Computed values

r²SCAN+rVV10 gives monoclinic Li3PO2S2 in Pc, No. 7 a volumetric mass density of 2.23 g cm⁻³ and an E_coh of 4.33 eV per atom.
evGW0 gives rhombohedral ordered KBr0.5Cl2.5 in R-3m, No. 166 a calculated bandgap of 5.33 eV.
PBEsol, fully quasi-harmonic predicts that tetragonal Be2NbB2 in I4/mmm, No. 139 has a mean linear thermal expansion coefficient at 300 K (full QHA, PBEsol) of 7.2 10⁻⁶/K.
DFT (r2SCAN) predicts that trigonal Cu2HfP2 in P-3m1, No. 164 has a ΔH_f of -0.72 eV per atom.
DFT-LDA gives ThRu in Pm-3m a volumetric mass density of 13.15 g cm⁻³ and a density of states at the Fermi level of 0.81 per eV per atom.
hybrid DFT (HSE06) predicts that orthorhombic InK2CsP2 in Ibam, No. 72 has a calculated direct band gap of 1.40 eV.
isotropic Eliashberg theory in PBEsol gives tetragonal HgSrRa in I4mm, No. 107 a superconducting T_c within the isotropic approximation to Eliashberg theory of 0.1 K.
the learned potential PET-MAD, at its own relaxed structure and not DFT's gives tetragonal NbZr2CN2 in I4/mmm, No. 139 a mean atomic volume of the MLFF-optimized structure of 11.98 A^3/atom, a MLIP formation energy (MLIP-relaxed structures) of -1.497 eV per atom and an energy relative to competing phases from a machine-learning potential at its own optimized geometries of 15 meV/atom.
DFT (r2SCAN) gives cubic Ga3Th in Pm-3m, No. 221 a volumetric mass density of 8.58 g cm⁻³, a ΔE vs. competing phases of 94 meV/atom, an E_coh of 4.08 eV per atom and a density of states at the Fermi level of 0.50 per eV per atom.
r²SCAN+rVV10 predicts that orthorhombic YPoSe in Immm, No. 71 has a width of the photon-energy interval showing hyperbolic behaviour of 1.89 eV, a metric chroma (C*) of 12, a CIELAB lightness of 67, a colour coordinate a* of 7, a color coordinate b* of 10 and a plasma energy (minimum over polarisation directions) of 0.33 eV.
DFT (r2SCAN) gives ThMnRh2 in Fm-3m a volume per atom of 18.6 A^3/atom.
DFT (r2SCAN) predicts that colquiriite-type AlSrLiF6 has a volume per atom of 12.7 A^3/atom.
the learned potential PET-OMATPES, at its own relaxed structure and not DFT's gives rhombohedral CdNi3CsS2 in R-3m, No. 166 a mean atomic volume of the MLFF-optimized structure of 23.86 A^3/atom, a MLIP formation energy (MLIP-relaxed structures) of -0.549 eV per atom and an energy relative to competing phases from a machine-learning potential at its own optimized geometries of 96 meV/atom.
DFT (r2SCAN) gives orthorhombic IBr in Cmcm, No. 63 a principal component of the electric field gradient at the iodine nucleus of 168.06 10²¹ V/m², an I quadrupolar asymmetry parameter η_Q of 0.10 and a highest pure quadrupole resonance frequency of iodine-127 of 837.0 MHz.
the learned potential PET-MAD, at its own relaxed structure and not DFT's predicts that cubic Rh6MgLu4Ge6 in Im-3m, No. 229 has a mean atomic volume of the MLFF-optimized structure of 17.34 A^3/atom, a MLIP formation energy (MLIP-relaxed structures) of -0.957 eV per atom and an energy relative to competing phases from a machine-learning potential at its own optimized geometries of -14 meV/atom.
r²SCAN+rVV10 predicts that trigonal HfCsIO6 in P312, No. 149 has a magnetic moment per atom of 0.00 μ_B/atom.